crystal & symmetry & system & functional & result \\
\hline
tetragonal Zr₃RuZn₂ & I4/mmm, no. 139 & I4/mmm ordered phase, 67% dissimilar pairs & optB88-vdW & DOS near E_F (about ±0.4 eV) 0.670 states/eV per atom \\
CrFe & Pmma & - & PBEsol & DOS near E_F (about ±0.2 eV) 1.612 states/eV per atom; average v_F 2.267 10⁵ m/s; spin polarisation in the vicinity of the Fermi level -3.67 %; largest atomic spin magnetic moment 0.202 μB \\
orthorhombic Rb₂PdPtO₄ & Amm2, no. 38 & +1.2% biaxial strain parallel to (100) & OFR2 & computed E_g 0.0 eV \\
Zr2TiWN4 & C2/m & - & PBEsol & atomic volume 11 Å³ per atom \\